Computed values

[DFT-LDA] LiP2VS6 (space group P2/c) (remark: not the ground state; doubtful: it includes the strain energy of another functional's geometry): formation energy = -0.8 eV per atom
[r²SCAN+rVV10] CaLa3Ni2Si2 (space group P1) (remark: doubtful: it includes the strain energy of another functional's geometry): formation energy = -0.5 eV per atom
[GGA-PBEsol] IrCo4Ni3 (space group P3m1): formation energy = 0.1 eV per atom
[PBEsol+D3(BJ)] KGaPbS4 (space group I-4): formation energy = -0.7 eV per atom
[BEEF-vdW] AuCuIn2Bi4 (space group P3m1): formation energy = 0.1 eV per atom
[SevenNet-l3i5 (machine-learned potential)] Ru2RhNi2Pt5 (space group R-3m): formation energy = 0.1 eV per atom
[PET-MAD-S 1.6 (machine-learned potential)] RuTeCl (space group P1) (remark: doubtful: it includes the strain energy of another functional's geometry): formation energy = -0.3 eV per atom
[BEEF-vdW] Ti3NbRu3Co (space group Amm2) (remark: doubtful: it includes the strain energy of another functional's geometry): formation energy = -0.5 eV per atom
[GGA-PBEsol] InSn2Sb3 (space group Cmcm): formation energy = 0.0 eV per atom
[PET-MAD-S 1.6 (machine-learned potential)] BiTlF6 (space group R-3): formation energy = -2.3 eV per atom
[LAK] Pb5S2SeTe2 (space group I4mm): formation energy = -0.6 eV per atom
[PET-OMat-S (machine-learned potential)] Cr5Ni (space group Cmmm): formation energy = 0.1 eV per atom
[DFT-LDA] HRhS2 (space group Pmn2_1): formation energy = -0.5 eV per atom
[GGA-PBEsol] MnAu5 (space group Pmmn): formation energy = 0.0 eV per atom
[AM05] V5MnFe4 (space group P4/mmm) (remark: doubtful: it includes the strain energy of another functional's geometry): formation energy = -0.1 eV per atom
[PET-OMAD-S (machine-learned potential)] LaInCuTeSe2 (space group Pm): formation energy = -0.8 eV per atom